First-principles data

compound; functional; remark; barrier height for holes going from antimonene to GaS [eV]
GaS/antimonene heterobilayer; r2SCAN+rVV10 with HSE06 band edges; this method failed a lab check: barrier for holes; 1.971